{"compound": "Co₄Ni", "space_group": "Immm", "system": "+2% equibiaxial strain in (100), other strain components zero", "method": "PBEsol", "net magnetic moment μ [μB/atom]": 1.4}
{"compound": "Heusler FeCo₂In", "method": "HISS", "net magnetic moment μ [μB/atom]": 1.7}
{"compound": "PuRu₂Si₂", "space_group": "Fmmm", "system": "biaxially strained by +1.2% in the (001) plane", "method": "MVS", "remark": "not the ground state", "net magnetic moment μ [μB/atom]": 0.0}
{"compound": "Ag2TlFeS4", "space_group": "I-4", "system": "on the lattice of Ag2TlInS4", "method": "PBEsol", "net magnetic moment μ [μB/atom]": 0.5}
{"compound": "Co₃PtCu₃", "space_group": "Imm2", "method": "v2-sregTM", "net magnetic moment μ [μB/atom]": 0.8}
{"compound": "LaCrC₂", "space_group": "Amm2", "system": "under an applied pressure of 8 GPa", "method": "PBEsol", "net magnetic moment μ [μB/atom]": 0.3}
{"compound": "Heusler MnCo₂Si", "system": "biaxially strained by +0.8% in the (001) plane", "method": "SCAN", "net magnetic moment μ [μB/atom]": 1.2, "experiment": "unstrained MnCo2Si (Fm-3m): saturation moment per atom = 1.27 μB (ground state)"}
{"compound": "MnPt₇", "space_group": "I4/mmm", "method": "PBEsol", "net magnetic moment μ [μB/atom]": 0.6}
{"compound": "La₂Rh₄FeBi₃", "space_group": "P4̄m2", "method": "PBEsol", "remark": "not the ground state", "net magnetic moment μ [μB/atom]": 0.3}
{"compound": "manganese ditelluride", "space_group": "R3̄m", "system": "biaxially strained by -2.4% in the (0001) plane", "method": "HSE06", "net magnetic moment μ [μB/atom]": 1.1}
{"compound": "CrPd₄Au₃", "space_group": "I4/mmm", "system": "AFM stacking of FM (101) layers", "method": "PBEsol", "net magnetic moment μ [μB/atom]": 0.0}
{"compound": "UGeSe", "space_group": "I4/mmm", "system": "uniaxial strain ε = +1% along [001]", "method": "r2SCAN", "net magnetic moment μ [μB/atom]": 0.7}
{"compound": "Hf₅TaVC₃", "space_group": "P3m1", "method": "r2SCAN+rVV10", "net magnetic moment μ [μB/atom]": 0.2}
{"compound": "HfVSe₂Te₂", "space_group": "P3̄m1", "method": "LDA", "net magnetic moment μ [μB/atom]": 0.2}
{"compound": "manganese(II) oxide", "space_group": "R3̄m", "system": "biaxially strained by -3.6% in the (0001) plane", "method": "LDA+U", "net magnetic moment μ [μB/atom]": 0.0}
{"compound": "Ir₃Co₄", "space_group": "Imm2", "method": "r2SCAN", "remark": "not the ground state", "net magnetic moment μ [μB/atom]": 1.2}